Computed values

Compound  Space group  Functional  Formation enthalpy [eV/atom]
orthorhombic Li2 Na4 P1 Sb1  Amm2  PET-OMat-S (machine-learned potential)  -0.4